First-principles data

* BaScIr₆Si₄ (P6/mmm, no. 191), P = 6 GPa: DFT (LDA) (remark: doubtful) D(E) averaged from about 0.4 eV below to about 0.4 eV above E_F 0.330 states/eV per atom
* NbVW2S4Se4 (P-6m2): DFT (LDA) D(E) averaged from about 0.4 eV below to about 0.4 eV above E_F 0.429 states/eV per atom, maximum atom-resolved spin moment 0.000 Bohr magnetons
* Sn₆SiC₅ (Cm, no. 8), P = 4 GPa: DFT (LDA) D(E) averaged from about 0.4 eV below to about 0.4 eV above E_F 0.259 states/eV per atom
* carborundum (C2, no. 5): DFT (PBEsol) D(E) averaged from about 0.4 eV below to about 0.4 eV above E_F 0.167 states/eV per atom
* VSnTe₄ (P2/m, no. 10): rev-vdW-DF2 D(E) averaged from about 0.4 eV below to about 0.4 eV above E_F 0.676 states/eV per atom, maximum atom-resolved spin moment 0.985 Bohr magnetons
* Ta₄CN (P3̄, no. 147): DFT (PBEsol) D(E) averaged from about 0.4 eV below to about 0.4 eV above E_F 0.328 states/eV per atom, ΔE vs. P312 order -7.946 meV per atom
* monteponite (cadmium(II) oxide): PBE+rVV10L (remark: doubtful) D(E) averaged from about 0.4 eV below to about 0.4 eV above E_F 0.049 states/eV per atom
* HfW₂N₃ (P2/m, no. 10), P = 2.5 GPa: DFT (r2SCAN) D(E) averaged from about 0.4 eV below to about 0.4 eV above E_F 0.512 states/eV per atom
* VZr (Pm3̄m, no. 221), +1.2% uniaxial deformation along [001]: DFT (PBEsol) (remark: doubtful) D(E) averaged from about 0.4 eV below to about 0.4 eV above E_F 1.204 states/eV per atom
* CrFe₂B₃ (Amm2, no. 38): SCAN D(E) averaged from about 0.4 eV below to about 0.4 eV above E_F 0.418 states/eV per atom, spin polarization ratio near the Fermi energy -19.63 %, maximum atom-resolved spin moment 1.933 Bohr magnetons
* Be₁₂Pt (I4/mmm, no. 139): DFT (r2SCAN) D(E) averaged from about 0.4 eV below to about 0.4 eV above E_F 0.139 states/eV per atom
* Co₃NiSi₈ (Pm3̄m, no. 221): DFT (PBEsol) D(E) averaged from about 0.4 eV below to about 0.4 eV above E_F 0.291 states/eV per atom
* ordered W₀.₅Mo₀.₅Te₂ (P2₁/m, no. 11), (001)-plane biaxial strain: -2.4%: rVV10 D(E) averaged from about 0.4 eV below to about 0.4 eV above E_F 0.296 states/eV per atom, ⟨σ_∥⟩ (tension positive) -3.700 GPa
* TiVGa₅ (Pmc2₁, no. 26), (010)-plane biaxial strain: +1%: TPSS D(E) averaged from about 0.4 eV below to about 0.4 eV above E_F 0.496 states/eV per atom
* ordered Ba₀.₅Ca₀.₅Si₂ (C222₁, no. 20), (010)-plane biaxial strain: +1.5%: DFT (PBEsol) D(E) averaged from about 0.4 eV below to about 0.4 eV above E_F 0.241 states/eV per atom, E(ε) − E(0) 3.939 meV per atom, ⟨σ_∥⟩ (tension positive) 1.819 GPa
* Ta₅Nb₂Ru₇ (P4/mmm, no. 123): DFT (PBEsol) D(E) averaged from about 0.4 eV below to about 0.4 eV above E_F 0.834 states/eV per atom
* tungsten mononitride (P6₃mc, no. 186): DFT (PBEsol) D(E) averaged from about 0.4 eV below to about 0.4 eV above E_F 0.388 states/eV per atom
* ordered ReS₀.₅Se₀.₂₅Te₁.₂₅ (P3m1, no. 156): DFT (r2SCAN) D(E) averaged from about 0.4 eV below to about 0.4 eV above E_F 0.763 states/eV per atom
* HfZr₂Ti₃N₆ (Cm, no. 8), (001) biaxial strain, ε_∥ = +3%, ε_⊥ = 0: DFT (r2SCAN) D(E) averaged from about 0.4 eV below to about 0.4 eV above E_F 0.405 states/eV per atom, E(ε) − E(0) 36.30 meV per atom, ⟨σ_∥⟩ (tension positive) 16.96 GPa
* Cd₅Zn₂O₇ (C2/m, no. 12): DFT (PBEsol) D(E) averaged from about 0.4 eV below to about 0.4 eV above E_F 0.263 states/eV per atom
* Y₃Au₄ (R3̄, no. 148): DFT (PBEsol) D(E) averaged from about 0.4 eV below to about 0.4 eV above E_F 0.593 states/eV per atom
* Fe₂PtNi₉ (P4/mmm, no. 123), +2% uniaxial deformation along [100], cell otherwise fixed: DFT (PBE) D(E) averaged from about 0.4 eV below to about 0.4 eV above E_F 1.108 states/eV per atom, spin polarization ratio near the Fermi energy -55.42 %, maximum atom-resolved spin moment 2.915 Bohr magnetons, E(ε) − E(0) 3.643 meV per atom, uniaxial stress σ (positive in tension) 5.172 GPa
* NaFeMnO₄ (Imma, no. 74): DFT (PBE) (remark: not the ground state) D(E) averaged from about 0.4 eV below to about 0.4 eV above E_F 0.453 states/eV per atom, spin polarization ratio near the Fermi energy -15.60 %, maximum atom-resolved spin moment 3.635 Bohr magnetons
* NiAs-type MnSb (P63/mmc), spins alternating (10-10) planes: RPBE D(E) averaged from about 0.4 eV below to about 0.4 eV above E_F 0.700 states/eV per atom, maximum atom-resolved spin moment 3.113 Bohr magnetons, energy difference ΔE with respect to the ferromagnetically initialised state 85.76 meV per Mn atom; vs experimental value: MnSb (P63/mmc): ordered moment = 3.3 μB (powder, for Mn, 293 K, form factor extrapolated to H = 0, neutron diffraction)
* IrCu₃Al₈ (C222, no. 21), (001) biaxial strain, ε_∥ = +3%, ε_⊥ = 0: DFT (PBE) D(E) averaged from about 0.4 eV below to about 0.4 eV above E_F 0.418 states/eV per atom, ⟨σ_∥⟩ (tension positive) 6.520 GPa
* NiCu4Al7 (Pmmm): DFT (r2SCAN) D(E) averaged from about 0.4 eV below to about 0.4 eV above E_F 0.291 states/eV per atom
* titanium(III) orthophosphate (Cmcm, no. 63), (010)-plane biaxial strain: +1%: DFT (PBEsol) (remark: doubtful) D(E) averaged from about 0.4 eV below to about 0.4 eV above E_F 0.275 states/eV per atom
* RuAl5Cu (P-6m2): DFT (r2SCAN) D(E) averaged from about 0.4 eV below to about 0.4 eV above E_F 0.406 states/eV per atom
* LaRu₄P₁₂ (Im3̄, no. 204): rev-vdW-DF2 D(E) averaged from about 0.4 eV below to about 0.4 eV above E_F 0.207 states/eV per atom
* SnGe₄Pb (P2₁, no. 4): DFT (PBEsol) D(E) averaged from about 0.4 eV below to about 0.4 eV above E_F 0.113 states/eV per atom
* Ni₅Te₈ (P3̄m1, no. 164): DFT (PBE) D(E) averaged from about 0.4 eV below to about 0.4 eV above E_F 0.593 states/eV per atom
* HfZrTiN₃ (C2/m, no. 12): optB86b-vdW D(E) averaged from about 0.4 eV below to about 0.4 eV above E_F 0.375 states/eV per atom